First-principles data

crystal & symmetry & functional & result \\
\hline
La3Ru2C2Br2 & Immm & a learned potential, which relaxed it where DFT didn't & MLIP-optimized volume 22.01 Å^3/atom; energy of formation from structural optimisation using only a machine-learning force field -0.806 eV/atom; energy above hull after MLIP-only relaxation 137 meV atom⁻¹ \\
WMoS4 & P-6m2 & r2SCAN+D4 with independent particles and r2SCAN+D4's gap & ε∞ (IPA) 10.94; polarization anisotropy of the absorption onset 0.71 eV \\